SiH(N(CH3)2)3(g) + BH3(g) → SiH2(N(CH3)2)2(g) + BH2N(CH3)2(g) by ωB97M-V//ωB97X-D3(BJ) (remark: not checked against measurements) → molar reaction enthalpy ΔrH at T = 298 K -93.5 kJ/mol, Gibbs free energy of the products relative to the reactants at 100 °C and 1 bar -102.5 kJ/mol, Gibbs free energy of the products relative to the reactants at 200 °C and 1 bar -105.2 kJ/mol, Gibbs free energy of the products relative to the reactants at 300 °C and 1 bar -107.8 kJ/mol, Gibbs free energy of the products relative to the reactants at 400 °C and 1 bar -110.4 kJ/mol
solid Sn(tBu)2(OAc)2, molecular crystal, space group P21/c, 4 formula units per primitive cell by rev-vdW-DF2 (remark: this method missed its lab check on differences between like compounds) → Δ_subE_ZPE -4.8 kJ/mol